First-principles data

At the RPBE level, the manganese cobalt germanide MnCoGe2 [P6/mmm] shows a net magnetization of 0.45 μ_B/atom.

According to HSE03, a sheet of nickel bromide NiBr2 [R-3m] (1-layer-thick film) has a net magnetization of 0.67 μ_B/atom.

According to r²SCAN, the (110) surface of inverse Heusler Mn2CoSi [F-43m] (6.0 Å film) has a net magnetization of 2.02 μ_B/atom.

At the r²SCAN level, the (110) surface plane of Fe-Ga compound FeGa [Pm-3m] (8.1 Å slab) shows a net magnetization of 1.33 μ_B/atom.

According to GGA-PBEsol, the (101) surface plane of lanthanum manganese silicide LaMn2Si2 [I4/mmm] (7.4 Å slab) has a net magnetization of 0.85 μ_B/atom.

At the GGA-PBE level, the (110) surface plane of cesium cobalt fluoride Cs3CoF6 [Fm-3m] (6.8 Å slab) (remark: not the ground state) shows a net magnetization of 0.40 μ_B/atom.

According to RPBE, Cu3Au-type MnNi3(111) surface (4.1 Å slab) has a net magnetization of 1.40 μ_B/atom.

According to PBEsol+U, the (010) surface plane of sodium cobalt fluoride NaCoF4 [Cmmm] (14.2 Å slab) has a net magnetization of 0.67 μ_B/atom.

According to GGA-PBEsol, NiAs-type CrTe(10-10) surface (14.0 Å slab) has a net magnetization of 1.85 μ_B/atom.

At the GGA-PBE level, the Fe-Pt-Hg compound FePt2Hg [P4/mmm] shows a net magnetization of 0.91 μ_B/atom.

According to GGA-PBEsol, the (11-20) surface of NiPt [R-3m] (6.7 Å film) has a net magnetization of 0.53 μ_B/atom.

According to GGA-PBEsol, the (11-20) surface plane of Rh-Co compound RhCo [R-3m] (6.5 Å slab) has a net magnetization of 1.21 μ_B/atom.

At the PBEsol0 level, CuZn2As2O8(001) surface [P-1] (12.6 Å slab) shows a net magnetization of 0.08 μ_B/atom.

According to vdW-DF-cx, the (010) surface plane of Fe-Co-Ni compound Fe5CoNi2 [Cmm2] (7.7 Å slab) has a net magnetization of 2.00 μ_B/atom.

At the revPBE level, a (111) film of Co (roughly 8 Å in thickness, outermost Co sites occupied by Ru) shows a net magnetization of 0.61 μ_B/atom.

According to rSCAN, CoSnO3 [R32] has a net magnetization of 0.60 μ_B/atom.